Computed values

BeCu2BrCl3 (Cm) / HSE (remark: doubtful: it includes the strain energy of another functional's geometry) / BeCu2Cl4–BeCu2Br4 mixing energy (I-42m endmembers as reference) 2.007 meV/atom